When a (110)-oriented surface of VMo (Pm-3m) (12.9 Å thin film) is calculated with vdW-DF3-opt2, the electron work function is 4.88 eV.